Simulation summary

At the DFT-r2SCAN level, Y2AgAu3Zn4 (space group P-4m2) shows a real part of the dielectric constant at a wavelength of 633 nm of -13 and an ε2 at 633 nm of 8.4.